DFT results

formula, symmetry, functional, volume from machine-learning force field relaxation without DFT refinement [Å^3/atom], MLIP formation energy of the MLIP-relaxed structure [eV atom⁻¹], energy above the convex hull after relaxation with a machine-learned potential alone [meV atom⁻¹]
ZrBe2S, P4/nmm, "a learned potential, which relaxed it where DFT didn't", 13.05, -0.864, 135
Hf2Ti2SbAs, P4mm, "a learned potential, which relaxed it where DFT didn't", 18.50, -0.788, 24
triclinic B7Se2, #2, "a learned potential, which relaxed it where DFT didn't", 11.17, -0.122, 18
Sc4Zr4Si7, Amm2, "a learned potential, which relaxed it where DFT didn't", 18.45, -0.746, 140
trigonal K2Ga4O7, #162, "the learned potential PET-MAD, at its own relaxed structure and not DFT's", 11.89, -2.077, -9
triclinic KAu3As2, #1, "the learned potential PET-MAD, at its own relaxed structure and not DFT's", 30.80, -0.255, 19
monoclinic CsRuNb2Te6, #11, "the learned potential PET-MAD, at its own relaxed structure and not DFT's", 35.34, -0.652, 14
cubic MnThF6, #225, "the learned potential PET-OMATPES, at its own relaxed structure and not DFT's", 20.45, -3.788, 95
monoclinic NaCuFe2O4, #4, "a learned potential, which relaxed it where DFT didn't", 12.52, -1.480, 96
orthorhombic KNaO, #70, "a learned potential, which relaxed it where DFT didn't", 17.78, -1.253, 58
triclinic Rb3AuSnO5, #2, "a learned potential, which relaxed it where DFT didn't", 20.11, -1.416, 38
orthorhombic CrCN2F, #62, "a learned potential, which relaxed it where DFT didn't", 10.54, -0.811, 132
triclinic Na3Mn2O5, #2, "a learned potential, which relaxed it where DFT didn't", 10.34, -1.939, 47
tetragonal U11N9, #139, "the learned potential PET-OMATPES, at its own relaxed structure and not DFT's", 15.10, -1.352, 36
double perovskite Sr2NiUO6, -, "the learned potential PET-OMATPES, at its own relaxed structure and not DFT's", 13.49, -2.940, 5
Hf6Zr3N, C2/m, "the learned potential PET-MAD, at its own relaxed structure and not DFT's", 20.84, -0.391, 37